[transition-state theory on rev-vdW-DF2//r²SCAN+rVV10] bare W(110), reaction HfCp(OMe)3 → C8H13HfO3* + H* (by C-H scission; HfCp(OMe)3 = (cyclopentadienyl)trimethoxohafnium) at a full inhibitor layer of aniline (bound by aniline → C6H6N* + ½ H2; 2.7 per nm²), less one molecule per cell,, 1.48 nm² cell, gas at 10 Pa (remark: not checked against measurements; from a constrained structure, not a true saddle; other bonds change too; with estimated vibrations): base-10 logarithm of the per-site net rate in s⁻¹ at 150 °C, assuming no competing reactions = 4.1, base-10 logarithm of the per-site net rate in s⁻¹ at 250 °C, assuming no competing reactions = 2.8, base-10 logarithm of the per-site net rate in s⁻¹ at 350 °C, assuming no competing reactions = 1.2
[transition-state theory on ωB97M-V//r²SCAN+rVV10] a-SiO₂ slab with 4.1 surface OH per nm², reaction OH* + Si(nBu)(OH)3 → C4H11O3Si* + H2O (Si(nBu)(OH)3 = butyltrihydroxysilane), at a gas pressure of 10 Pa, in a 1.45 nm² simulation cell (remark: r2SCAN+rVV10 missed its lab check on sticking probabilities; a higher saddle may lie on the way; one patch of a glass that a learned potential made; the adsorbed and transition states count from slightly different forms of the surface; the reference surface relaxed to a lower form; the slab has a lower form): base-10 logarithm of the per-site net rate in s⁻¹ at 150 °C, assuming no competing reactions = -5.6, base-10 logarithm of the per-site net rate in s⁻¹ at 250 °C, assuming no competing reactions = -5.3, base-10 logarithm of the per-site net rate in s⁻¹ at 350 °C, assuming no competing reactions = -5.2, base-10 logarithm of the per-site net rate in s⁻¹ at 450 °C, assuming no competing reactions = -5.0
[transition-state theory on optB88-vdW//r²SCAN+rVV10] a-HfO₂ slab with 6.7 surface OH per nm², reaction O-H* + MoCl5 → O-MoCl4* + HCl at a full inhibitor layer of trimethoxy(propyl)silane (bound by Si(nPr)(OMe)3 + H* → SiC5H13O2* + CH4O; 2.5 per nm²), at a gas pressure of 10 Pa, in a 1.19 nm² simulation cell (remark: not checked against measurements; from a constrained structure, not a true saddle; one patch of a glass that a learned potential made; other bonds change too; the true top may be higher; with estimated vibrations): base-10 logarithm of the per-site net rate in s⁻¹ at 250 °C, assuming no competing reactions = -12.9, base-10 logarithm of the per-site net rate in s⁻¹ at 400 °C, assuming no competing reactions = -10.5, base-10 logarithm of the per-site net rate in s⁻¹ at 550 °C, assuming no competing reactions = -8.9
[transition-state theory on optB88-vdW//r²SCAN+rVV10] bare Cu(111), reaction HfCl4 → HfCl3* + Cl* at a full inhibitor layer of ethanol (bound by EtOH → C2H5O* + ½ H2; 4.7 per nm²), 1.48 nm² cell, gas at 10 Pa (remark: not checked against measurements; an inhibitor lifts off the surface, over an unknown barrier; from a constrained structure, not a true saddle; includes a rearrangement of the surface; the inhibitors move aside, over an unknown barrier; the top may be a constrained point on the way into the layer; with estimated vibrations): base-10 logarithm of the per-site net rate in s⁻¹ at 150 °C, assuming no competing reactions = -0.3, base-10 logarithm of the per-site net rate in s⁻¹ at 250 °C, assuming no competing reactions = -0.2, base-10 logarithm of the per-site net rate in s⁻¹ at 350 °C, assuming no competing reactions = -0.1
[transition-state theory on rev-vdW-DF2//r²SCAN+rVV10] clean (100) surface of TiN, reaction MoCl5 → MoCl5* (between the inhibitors) at a full inhibitor layer of benzenethiol (bound by PhSH → C6H5S* + ½ H2; 2.8 per nm²), at a gas pressure of 10 Pa, in a 1.78 nm² simulation cell (remark: not checked against measurements; a lower path may exist; from a constrained structure, not a true saddle; the inhibitors move aside, over an unknown barrier; the product can fall back, so it assumes a further step that takes 1 s; the top may be a constrained point on the way into the layer; with estimated vibrations): base-10 logarithm of the per-site net rate in s⁻¹ at 250 °C, assuming no competing reactions = -5.0, base-10 logarithm of the per-site net rate in s⁻¹ at 400 °C, assuming no competing reactions = -1.1, base-10 logarithm of the per-site net rate in s⁻¹ at 550 °C, assuming no competing reactions = -1.5
[transition-state theory on optB88-vdW//r²SCAN+rVV10] bare ruthenium(0001), reaction [C6H17N2Si]* + CoCp2 → C5H5* + [C6H17N2Si]Co(C5H5)* (CoCp2 = bis(cyclopentadienyl)cobalt) at a full inhibitor layer of bis(dimethylamino)dimethylsilane (bound by SiMe2(NMe2)2 → SiC6H17N2* + ½ H2; 1.9 per nm²), at a gas pressure of 10 Pa, in a 1.57 nm² simulation cell (remark: not checked against measurements; from a constrained structure, not a true saddle; the final products' energy is unknown; with estimated vibrations): base-10 logarithm of the per-site net rate in s⁻¹ at 150 °C, assuming no competing reactions = -23.3, base-10 logarithm of the per-site net rate in s⁻¹ at 250 °C, assuming no competing reactions = -19.0, base-10 logarithm of the per-site net rate in s⁻¹ at 350 °C, assuming no competing reactions = -16.1
[transition-state theory on rev-vdW-DF2//r²SCAN+rVV10] wurtzite CoO(0001) with 5.7 bridging OH per nm² (a model of cobalt's native oxide), reaction Ru(tmm)(CO)3 → C7H5O3Ru* + H* (by C-H scission, and then H2O leaves to the gas; Ru(tmm)(CO)3 = tricarbonyl(trimethylenemethane)ruthenium) at a full inhibitor layer of aniline (bound by aniline + OH* → C6H6N* + H2O; 3.6 per nm²), 1.40 nm² cell, gas at 10 Pa (remark: not checked against measurements; an upper limit; assumes that the by-product leaves freely; from a constrained structure, not a true saddle; other bonds change too; the final products' energy is unknown; the product isn't quite the equation's; this method nearly closes the oxide's gap; with estimated vibrations): base-10 logarithm of the per-site net rate in s⁻¹ at 150 °C, assuming no competing reactions = -15.9, base-10 logarithm of the per-site net rate in s⁻¹ at 250 °C, assuming no competing reactions = -13.0, base-10 logarithm of the per-site net rate in s⁻¹ at 350 °C, assuming no competing reactions = -11.0